Mg4SnSiO8 (space group P3m1)
functional: DD-r2SCANH
computed band gap: 6.56 eV

CoNiGe₂Si₂ (space group #160), at p = 2.5 GPa
functional: DFT (PBEsol)
computed band gap: 0.00 eV

In₄AlPAs₄ (space group #8), (001) in-plane biaxial strain of -1%
functional: DFT (PBEsol)
computed band gap: 0.16 eV

Ti2HfMoC4 (space group C2/m), -0.75% biaxial strain in the (001) plane
functional: HSE06 hybrid DFT
computed band gap: 0.00 eV